gaseous RuI(CO)4, name: tetracarbonyliodoruthenium by ωB97M-V//ωB97X-D3(BJ) => Ru 4d share of the orbital emptied by vertical ionization 41 %, C 2p share of the orbital emptied by vertical ionization 17 %, I 5p share of the orbital emptied by vertical ionization 15 %, C 2s share of the orbital emptied by vertical ionization 12 %, O 2p share of the orbital emptied by vertical ionization 8 %, share of the orbital emptied by vertical ionization that lies outside the free atoms' occupied shells 5 %
gaseous Ru(N2), name: (dinitrogen)ruthenium by ωB97M-V//ωB97X-D3(BJ) => Ru 4d share of the orbital emptied by vertical ionization 99 %, root-mean-square radius of the orbital emptied by vertical ionization 1.1 Å
gaseous RuCl2Br, name: bromodichlororuthenium by ωB97M-V//ωB97X-D3(BJ) => Ru 4d share of the orbital emptied by vertical ionization 82 %, Ru 5s share of the orbital emptied by vertical ionization 9 %, Br 4p share of the orbital emptied by vertical ionization 5 %, root-mean-square radius of the orbital emptied by vertical ionization 1.2 Å
gaseous Ru(OH)4, name: tetrahydroxoruthenium by ωB97M-V//ωB97X-D3(BJ) => Ru 4d share of the orbital emptied by vertical ionization 72 %, O 2p share of the orbital emptied by vertical ionization 22 %, root-mean-square radius of the orbital emptied by vertical ionization 1.3 Å
gaseous RuCl(CO)4, name: tetracarbonylchlororuthenium by ωB97M-V//ωB97X-D3(BJ) => Ru 4d share of the orbital emptied by vertical ionization 44 %, C 2p share of the orbital emptied by vertical ionization 18 %, C 2s share of the orbital emptied by vertical ionization 13 %, Cl 3p share of the orbital emptied by vertical ionization 9 %, O 2p share of the orbital emptied by vertical ionization 8 %, share of the orbital emptied by vertical ionization that lies outside the free atoms' occupied shells 5 %